DFT results

potassium zinc sulfide K2Zn13S14 (#115) / r²SCAN / density: 3.90 g/cm³ / energy above competing phases: 43 meV/atom / cohesive energy: 3.13 eV/atom
La2Zr3N6 (C2/m) / r²SCAN / density: 6.23 g/cm³ / energy above competing phases: 74 meV/atom / cohesive energy: 6.56 eV/atom
KBa5SiAsO2 (#31) / r²SCAN+rVV10 / density: 4.82 g/cm³ / cohesive energy: 4.14 eV/atom
RbK2NaMg6Sn2O12 (#12) / r²SCAN+rVV10 / density: 4.52 g/cm³ / energy above competing phases: 71 meV/atom / cohesive energy: 4.71 eV/atom
Ca2AlO3Cl (P4/nmm) / r²SCAN+rVV10 / density: 3.36 g/cm³ / energy above competing phases: -10 meV/atom / cohesive energy: 5.83 eV/atom
intermetallic Ca2Pd2Ga (#71) / r²SCAN / density: 5.60 g/cm³ / energy above competing phases: 18 meV/atom / cohesive energy: 3.82 eV/atom / states at Fermi level: 0.43 per eV per atom
Bi26MnThAsSe18S2 (#1) / r²SCAN+rVV10 / density: 8.10 g/cm³ / energy above competing phases: 54 meV/atom / cohesive energy: 3.12 eV/atom / states at Fermi level: 0.16 per eV per atom
barium calcium chromium oxide Ba2CaCrO6 (#46) / r²SCAN+U / density: 4.73 g/cm³ / energy above competing phases: 51 meV/atom
MoB2O6 (#4) / r²SCAN+rVV10 / density: 3.52 g/cm³ / cohesive energy: 6.19 eV/atom
Ti3Ru2Pd2 (I4/mmm) / r²SCAN / density: 8.97 g/cm³ / energy above competing phases: 26 meV/atom / cohesive energy: 5.71 eV/atom / states at Fermi level: 0.43 per eV per atom
FeSiP6 (#12) / r²SCAN / density: 3.65 g/cm³ / energy above competing phases: 55 meV/atom / cohesive energy: 3.94 eV/atom
HfSi2N4 (#166) / r²SCAN / density: 6.17 g/cm³ / energy above competing phases: 221 meV/atom / cohesive energy: 6.24 eV/atom
GeSi7 (#121) / r²SCAN / density: 2.74 g/cm³ / energy above competing phases: 3 meV/atom / cohesive energy: 4.57 eV/atom
AlSiTe3 (#162) / r²SCAN+rVV10 / density: 4.97 g/cm³ / energy above competing phases: -14 meV/atom / cohesive energy: 3.52 eV/atom
Pt3PbSn5 (Cmce) / r²SCAN / density: 11.13 g/cm³ / energy above competing phases: 39 meV/atom / cohesive energy: 4.41 eV/atom / states at Fermi level: 0.34 per eV per atom
indium rhodium sulfide In3RhS6 (#43) / rev-vdW-DF2 / density: 4.83 g/cm³ / energy above competing phases: 32 meV/atom
NaGe3P3 (#62) / r²SCAN+rVV10 / density: 3.76 g/cm³ / energy above competing phases: 56 meV/atom / cohesive energy: 3.58 eV/atom
Cs4CaH4S (#87) / r²SCAN+rVV10 / density: 3.60 g/cm³ / energy above competing phases: 78 meV/atom / cohesive energy: 2.43 eV/atom
calcium mercury carbide CaHgC4 (#191) / r²SCAN+rVV10 / density: 5.70 g/cm³ / energy above competing phases: 20 meV/atom / cohesive energy: 5.82 eV/atom / states at Fermi level: 0.22 per eV per atom
Al24Ge5TcO48 (P2/m) / PBE0 / density: 4.02 g/cm³ / energy above competing phases: 17 meV/atom
titanium mercury nitride Ti2Hg2N (#164) / r²SCAN / density: 10.86 g/cm³ / energy above competing phases: 14 meV/atom / cohesive energy: 3.92 eV/atom / states at Fermi level: 0.52 per eV per atom
Ti3Ge2N2 (#194) / r²SCAN / density: 5.97 g/cm³ / energy above competing phases: 87 meV/atom / cohesive energy: 5.71 eV/atom / states at Fermi level: 0.42 per eV per atom
copper(I) vanadate (Cu3VO4) (#121) / r²SCAN+rVV10 / density: 5.60 g/cm³ / energy above competing phases: 65 meV/atom / cohesive energy: 4.94 eV/atom
copper titanium oxide Cu2Ti5O12 (#14) / r²SCAN+U+rVV10 / density: 4.75 g/cm³ / energy above competing phases: 46 meV/atom